Simulation summary

Q: What does PET-OMAD-S+D3(BJ) (machine-learned potential) give for LuAlWO6 (space group P312)?
A: The polycrystalline shear modulus in the Voigt-Reuss-Hill approximation is 54.25 GPa, the Hill Young's modulus EH is 142.8 GPa, the stiffness matrix element C11 is 244.9 GPa, the stiffness matrix element C12 is 125.0 GPa, the stiffness matrix element C13 is 66.19 GPa and the stiffness matrix element C33 is 186.6 GPa.

Q: What does PET-OMat-S (machine-learned potential) give for RuGe (space group Pm-3m)?
A: The volume is 14.0 Å^3/atom.

Task: estimate the DFT (PBEsol) result for LiIn2NbO6 (space group R3).
Answer: bulk modulus 89 GPa

Q: What does r2SCAN meta-GGA give for SrSnC (space group P4/nmm) (on the lattice of SrSnN)?
A: The average nearest-neighbour interatomic distance is 2.192 angstrom and the average distance from the C site to its first coordination shell is 2.006 angstrom.